Relaxed structures from a DFT study of the ligand transfer F* + AlCl3 → Cl* + AlFCl2, which hands Cl to a top Hf atom (originally bonded to 5 F and 1 O) on amorphous HfO2 with 6.7 F per nm²

They can include metastable forms and reference structures, such as a clean host or a free molecule. Learned potentials proposed many of the starting structures, and made any amorphous part.

A slab (AlCl3F8H6Hf28O55), relaxed in r2SCAN+rVV10 with the first 49 atoms held:
101
Lattice="11.0452 0 0 -0.3012 10.8186 0 0 0 30" pbc="T T F"
H 3.936 6.808 6
O 4.147 7.473 6.655
H 0.503 1.544 7.021
H 2.618 3.776 7.005
O 1.034 0.885 7.479
O 1.971 3.436 7.627
H 6.892 8.544 7.691
O 1.544 9.102 7.87
O 9.528 8.735 8.066
Hf 3.057 7.979 8.209
H 4.377 10.627 8.22
O 2.018 6.307 8.3
O 4.565 9.685 8.312
O 6.901 8.257 8.61
Hf -0.088 9.996 8.559
O 10.165 4.413 8.75
Hf 2.333 1.742 8.914
O 4.261 1.958 8.916
Hf 1.026 4.792 8.981
H 6.879 6.044 8.958
O 9.872 0.572 9.287
O 6.962 5.309 9.578
O 7.571 2.533 9.751
Hf 8.725 8.243 9.782
O 1.72 0.124 9.932
Hf 5.617 9.168 10.042
O 1.548 3.061 10.13
Hf 8.717 4.309 10.109
O 3.958 7.954 10.117
Hf 5.618 2.347 10.356
O 9.403 6.454 10.389
O 10.53 9.066 10.431
O 5.564 0.263 10.567
Hf 8.797 1.012 10.78
O 7.66 9.826 10.836
O 0.983 5.385 10.872
O 5.046 4.194 10.951
O 6.887 7.56 10.973
O 9.74 2.813 11.216
Hf 6.206 5.764 11.69
O 1.466 8.172 11.661
Hf 0.733 10.249 11.7
Hf -0.152 6.857 11.828
Hf 0.517 3.438 11.92
O 7.726 4.499 11.956
O 4.279 2.079 12.061
O 6.846 1.814 12.203
Hf 3.387 7.977 12.179
O 5.192 9.052 12.168
O 9.989 0.191 12.247
O 1.021 1.504 12.362
O 4.18 6.152 12.351
O 10.279 5.028 12.602
O 2.821 10.202 12.625
Hf 5.13 0.314 12.691
Hf 7.372 8.715 12.74
Hf 4.021 3.983 12.773
O 9.4 8.127 12.779
O 2.04 4.155 13.196
O 6.884 6.837 13.371
Hf 7.408 3.186 13.592
O 5.776 4.38 13.599
O 6.63 10.446 13.557
O 0.436 9.888 13.702
O 0.371 6.841 13.91
Hf 10.787 1.072 13.996
O 2.933 8.075 14.218
O 8.85 1.791 14.272
O -0.014 3.144 14.251
O 3.797 2.867 14.534
Hf 10.257 5.124 14.588
O 4.379 0.258 14.733
Hf 10.119 8.593 14.74
Hf 2.216 10.079 14.723
O 8.27 4.74 14.778
O 7.885 8.689 14.887
O 1.585 1.155 15.078
O 6.497 1.943 15.098
Hf 1.914 3.362 15.146
Hf 7.913 0.2 15.174
Hf 7.462 6.625 15.252
O 9.596 10.515 15.316
Hf 1.85 6.848 15.401
O 3.278 5.261 15.524
O 9.464 6.817 15.596
F 5.407 7.116 15.552
O 0.798 5.032 15.838
O 0.869 8.587 15.83
Hf 4.727 1.876 15.923
F 5.24 3.783 16.735
F 3.029 9.799 16.706
F 7.176 0.012 16.937
F 2.867 2.686 16.854
Hf 4.581 5.739 16.924
F 6.742 5.788 17.003
F 3 7.187 17.112
Cl 5.416 8.285 18.328
Al 3.722 9.607 18.279
Cl 4.753 0.894 18.375
F 4.044 5.275 18.674
Cl 2.275 9.288 19.731

A slab (AlCl3F8H6Hf28O55), relaxed in r2SCAN+rVV10 with the first 49 atoms held:
101
Lattice="11.0452 0 0 -0.3012 10.8186 0 0 0 30" pbc="T T F"
H 3.936 6.808 6
O 4.147 7.473 6.655
H 0.503 1.544 7.021
H 2.618 3.776 7.005
O 1.034 0.885 7.479
O 1.971 3.436 7.627
H 6.892 8.544 7.691
O 1.544 9.102 7.87
O 9.528 8.735 8.066
Hf 3.057 7.979 8.209
H 4.377 10.627 8.22
O 2.018 6.307 8.3
O 4.565 9.685 8.312
O 6.901 8.257 8.61
Hf -0.088 9.996 8.559
O 10.165 4.413 8.75
Hf 2.333 1.742 8.914
O 4.261 1.958 8.916
Hf 1.026 4.792 8.981
H 6.879 6.044 8.958
O 9.872 0.572 9.287
O 6.962 5.309 9.578
O 7.571 2.533 9.751
Hf 8.725 8.243 9.782
O 1.72 0.124 9.932
Hf 5.617 9.168 10.042
O 1.548 3.061 10.13
Hf 8.717 4.309 10.109
O 3.958 7.954 10.117
Hf 5.618 2.347 10.356
O 9.403 6.454 10.389
O 10.53 9.066 10.431
O 5.564 0.263 10.567
Hf 8.797 1.012 10.78
O 7.66 9.826 10.836
O 0.983 5.385 10.872
O 5.046 4.194 10.951
O 6.887 7.56 10.973
O 9.74 2.813 11.216
Hf 6.206 5.764 11.69
O 1.466 8.172 11.661
Hf 0.733 10.249 11.7
Hf -0.152 6.857 11.828
Hf 0.517 3.438 11.92
O 7.726 4.499 11.956
O 4.279 2.079 12.061
O 6.846 1.814 12.203
Hf 3.387 7.977 12.179
O 5.192 9.052 12.168
O 9.986 0.191 12.243
O 1.02 1.504 12.357
O 4.178 6.151 12.358
O 10.283 5.031 12.601
O 2.82 10.206 12.606
Hf 5.146 0.317 12.688
Hf 7.372 8.718 12.743
Hf 4.021 3.976 12.778
O 9.402 8.12 12.778
O 2.044 4.157 13.213
O 6.881 6.838 13.369
Hf 7.401 3.185 13.603
O 5.775 4.382 13.604
O 6.625 10.441 13.574
O 0.43 9.887 13.698
O 0.393 6.838 13.91
Hf 10.777 1.077 13.987
O -0.016 3.145 14.248
O 2.924 8.091 14.218
O 8.846 1.793 14.27
O 3.806 2.919 14.578
Hf 10.268 5.121 14.585
O 4.367 0.302 14.701
Hf 10.115 8.592 14.743
Hf 2.22 10.112 14.677
O 8.28 4.733 14.764
O 7.892 8.684 14.888
O 1.581 1.174 15.061
O 6.504 1.939 15.147
Hf 7.924 0.205 15.193
Hf 1.91 3.348 15.163
Hf 7.472 6.617 15.243
O 9.603 10.519 15.304
Hf 1.842 6.876 15.409
O 9.47 6.808 15.588
F 5.436 7.108 15.579
O 3.289 5.356 15.655
O 0.81 5.035 15.834
O 0.833 8.568 15.85
Hf 4.724 1.867 15.969
F 2.963 9.793 16.601
F 5.222 3.77 16.836
F 2.853 2.671 16.874
Hf 4.646 5.741 17
F 6.795 5.718 16.982
F 7.063 10.806 17.006
F 3.094 7.434 17.145
Al 3.605 9.136 18.074
Cl 4.752 0.601 18.213
Cl 5.512 8.122 18.349
F 3.905 5.362 18.692
Cl 2.252 9.073 19.649

A slab (AlCl3F8H6Hf28O55), relaxed in r2SCAN+rVV10 with the first 49 atoms held:
101
Lattice="11.0452 0 0 -0.3012 10.8186 0 0 0 30" pbc="T T F"
H 3.936 6.808 6
O 4.147 7.473 6.655
H 0.503 1.544 7.021
H 2.618 3.776 7.005
O 1.034 0.885 7.479
O 1.971 3.436 7.627
H 6.892 8.544 7.691
O 1.544 9.102 7.87
O 9.528 8.735 8.066
Hf 3.057 7.979 8.209
H 4.377 10.627 8.22
O 2.018 6.307 8.3
O 4.565 9.685 8.312
O 6.901 8.257 8.61
Hf -0.088 9.996 8.559
O 10.165 4.413 8.75
Hf 2.333 1.742 8.914
O 4.261 1.958 8.916
Hf 1.026 4.792 8.981
H 6.879 6.044 8.958
O 9.872 0.572 9.287
O 6.962 5.309 9.578
O 7.571 2.533 9.751
Hf 8.725 8.243 9.782
O 1.72 0.124 9.932
Hf 5.617 9.168 10.042
O 1.548 3.061 10.13
Hf 8.717 4.309 10.109
O 3.958 7.954 10.117
Hf 5.618 2.347 10.356
O 9.403 6.454 10.389
O 10.53 9.066 10.431
O 5.564 0.263 10.567
Hf 8.797 1.012 10.78
O 7.66 9.826 10.836
O 0.983 5.385 10.872
O 5.046 4.194 10.951
O 6.887 7.56 10.973
O 9.74 2.813 11.216
Hf 6.206 5.764 11.69
O 1.466 8.172 11.661
Hf 0.733 10.249 11.7
Hf -0.152 6.857 11.828
Hf 0.517 3.438 11.92
O 7.726 4.499 11.956
O 4.279 2.079 12.061
O 6.846 1.814 12.203
Hf 3.387 7.977 12.179
O 5.192 9.052 12.168
O 9.941 0.171 12.272
O 0.963 1.474 12.343
O 4.186 6.133 12.322
Hf 5.16 0.313 12.632
O 10.307 5.043 12.591
O 2.774 10.195 12.567
Hf 4.064 4.011 12.833
O 9.409 8.119 12.804
Hf 7.382 8.687 12.766
O 2.091 3.856 13.146
O 6.83 6.828 13.438
O 6.701 10.463 13.493
Hf 7.436 3.137 13.601
O 5.806 4.342 13.665
O 0.432 9.913 13.742
O 0.407 6.876 13.911
Hf 10.759 1.06 13.991
O -0.07 3.149 14.223
O 3.013 8.143 14.239
O 8.829 1.717 14.299
O 4.44 0.123 14.535
Hf 10.285 5.156 14.567
O 8.338 4.684 14.724
O 3.283 5.258 14.822
Hf 10.103 8.586 14.758
Hf 2.229 10.1 14.755
O 7.868 8.715 14.886
O 6.502 1.86 15.025
O 3.952 2.896 15.026
O 1.577 1.251 15.066
Hf 1.877 3.329 15.106
Hf 7.872 0.126 15.163
Hf 7.384 6.434 15.315
Hf 1.93 6.852 15.364
O 9.582 10.501 15.377
O 9.421 6.798 15.538
O 0.844 5.048 15.763
F 5.337 6.708 15.811
O 0.996 8.612 15.847
Hf 4.872 1.395 16.023
F 6.462 4.724 16.304
Hf 4.402 4.821 16.405
F 6.488 0.037 16.706
F 3.35 0.064 16.672
F 2.685 3.75 17.031
F 3.014 6.366 17.043
F 5.022 2.943 17.387
Cl 7.567 7.221 17.855
F 4.991 5.57 18.319
Cl 4.465 8.686 18.588
Al 5.674 7.025 19.013
Cl 6.162 6.619 20.997

A slab (ClF7H6Hf28O55), relaxed in r2SCAN+rVV10 with the first 49 atoms held:
97
Lattice="11.0452 0 0 -0.3012 10.8186 0 0 0 30" pbc="T T F"
H 3.936 6.808 6
O 4.147 7.473 6.655
H 0.503 1.544 7.021
H 2.618 3.776 7.005
O 1.034 0.885 7.479
O 1.971 3.436 7.627
H 6.892 8.544 7.691
O 1.544 9.102 7.87
O 9.528 8.735 8.066
Hf 3.057 7.979 8.209
H 4.377 10.627 8.22
O 2.018 6.307 8.3
O 4.565 9.685 8.312
O 6.901 8.257 8.61
Hf -0.088 9.996 8.559
O 10.165 4.413 8.75
Hf 2.333 1.742 8.914
O 4.261 1.958 8.916
Hf 1.026 4.792 8.981
H 6.879 6.044 8.958
O 9.872 0.572 9.287
O 6.962 5.309 9.578
O 7.571 2.533 9.751
Hf 8.725 8.243 9.782
O 1.72 0.124 9.932
Hf 5.617 9.168 10.042
O 1.548 3.061 10.13
Hf 8.717 4.309 10.109
O 3.958 7.954 10.117
Hf 5.618 2.347 10.356
O 9.403 6.454 10.389
O 10.53 9.066 10.431
O 5.564 0.263 10.567
Hf 8.797 1.012 10.78
O 7.66 9.826 10.836
O 0.983 5.385 10.872
O 5.046 4.194 10.951
O 6.887 7.56 10.973
O 9.74 2.813 11.216
Hf 6.206 5.764 11.69
O 1.466 8.172 11.661
Hf 0.733 10.249 11.7
Hf -0.152 6.857 11.828
Hf 0.517 3.438 11.92
O 7.726 4.499 11.956
O 4.279 2.079 12.061
O 6.846 1.814 12.203
Hf 3.387 7.977 12.179
O 5.192 9.052 12.168
O 9.944 0.187 12.269
O 0.975 1.497 12.355
O 4.18 6.145 12.361
O 10.298 5.042 12.612
O 2.768 10.194 12.584
Hf 5.16 0.323 12.651
Hf 7.388 8.704 12.746
Hf 4.036 3.96 12.813
O 9.403 8.12 12.823
O 2.05 4.1 13.194
O 6.859 6.836 13.388
O 6.703 10.459 13.518
Hf 7.389 3.18 13.607
O 5.776 4.398 13.651
O 0.409 9.894 13.733
O 0.402 6.855 13.934
Hf 10.731 1.061 14
O 2.973 8.088 14.233
O 8.797 1.778 14.341
O -0.044 3.142 14.253
O 3.794 2.729 14.537
O 4.442 0.119 14.551
Hf 10.303 5.13 14.597
O 8.314 4.734 14.75
Hf 10.121 8.612 14.775
Hf 2.224 10.107 14.758
O 7.853 8.662 14.925
O 1.531 1.176 15.031
O 6.404 1.911 14.977
Hf 1.918 3.295 15.131
Hf 7.782 0.233 15.188
Hf 7.488 6.593 15.244
O 3.326 5.166 15.405
Hf 1.91 6.855 15.406
O 9.507 10.513 15.357
O 9.482 6.818 15.619
O 0.857 5.024 15.839
F 5.471 7.108 15.765
Hf 4.632 1.608 15.915
O 0.954 8.608 15.865
F 3.352 0.015 16.638
F 6.421 0.176 16.724
F 5.219 3.531 16.764
Hf 4.635 5.503 16.804
F 2.879 2.628 16.864
F 6.775 5.554 16.91
F 3.188 7.082 17.038
Cl 4.166 5.234 19.09

A slab (AlCl3F8H6Hf28O55), relaxed in r2SCAN+rVV10 with the first 49 atoms held:
101
Lattice="11.0452 0 0 -0.3012 10.8186 0 0 0 30" pbc="T T F"
H 3.936 6.808 6
O 4.147 7.473 6.655
H 0.503 1.544 7.021
H 2.618 3.776 7.005
O 1.034 0.885 7.479
O 1.971 3.436 7.627
H 6.892 8.544 7.691
O 1.544 9.102 7.87
O 9.528 8.735 8.066
Hf 3.057 7.979 8.209
H 4.377 10.627 8.22
O 2.018 6.307 8.3
O 4.565 9.685 8.312
O 6.901 8.257 8.61
Hf -0.088 9.996 8.559
O 10.165 4.413 8.75
Hf 2.333 1.742 8.914
O 4.261 1.958 8.916
Hf 1.026 4.792 8.981
H 6.879 6.044 8.958
O 9.872 0.572 9.287
O 6.962 5.309 9.578
O 7.571 2.533 9.751
Hf 8.725 8.243 9.782
O 1.72 0.124 9.932
Hf 5.617 9.168 10.042
O 1.548 3.061 10.13
Hf 8.717 4.309 10.109
O 3.958 7.954 10.117
Hf 5.618 2.347 10.356
O 9.403 6.454 10.389
O 10.53 9.066 10.431
O 5.564 0.263 10.567
Hf 8.797 1.012 10.78
O 7.66 9.826 10.836
O 0.983 5.385 10.872
O 5.046 4.194 10.951
O 6.887 7.56 10.973
O 9.74 2.813 11.216
Hf 6.206 5.764 11.69
O 1.466 8.172 11.661
Hf 0.733 10.249 11.7
Hf -0.152 6.857 11.828
Hf 0.517 3.438 11.92
O 7.726 4.499 11.956
O 4.279 2.079 12.061
O 6.846 1.814 12.203
Hf 3.387 7.977 12.179
O 5.192 9.052 12.168
O 9.916 0.173 12.262
O 0.954 1.491 12.337
O 4.152 6.136 12.366
O 2.766 10.201 12.54
Hf 5.174 0.32 12.626
O 10.306 5.048 12.617
Hf 4.017 3.948 12.838
O 9.405 8.094 12.824
Hf 7.386 8.698 12.765
O 2.038 4.06 13.287
O 6.823 6.844 13.416
Hf 7.383 3.19 13.612
O 5.774 4.399 13.631
O 6.684 10.452 13.554
O 0.379 9.889 13.695
O 0.451 6.831 13.944
Hf 10.683 1.04 13.966
O -0.061 3.119 14.234
O 3.036 8.184 14.237
O 8.779 1.756 14.297
O 4.405 0.255 14.487
Hf 10.339 5.094 14.59
O 3.822 2.891 14.701
O 8.375 4.728 14.672
Hf 2.237 10.103 14.699
Hf 10.119 8.616 14.778
O 7.883 8.65 14.917
O 1.519 1.117 14.97
O 6.449 1.969 15.058
Hf 7.784 0.247 15.205
Hf 1.863 3.065 15.221
Hf 7.5 6.565 15.257
Hf 1.928 6.96 15.392
O 9.499 10.519 15.352
O 3.556 5.738 15.637
O 9.516 6.79 15.613
O 0.967 8.715 15.799
O 0.974 5.043 15.875
Hf 4.691 1.538 15.986
F 5.727 7.134 16.145
F 3.119 10.627 16.566
F 6.34 0.143 16.696
F 6.818 5.155 16.684
F 2.968 2.267 16.877
Hf 4.768 5.353 17.054
F 5.171 3.347 17.161
Cl 0.309 2.876 17.42
F 1.748 6.764 17.454
Al 1.162 5.043 17.734
F 2.859 4.591 17.94
Cl 4.815 6.607 19.022
Cl 10.877 5.562 19.277
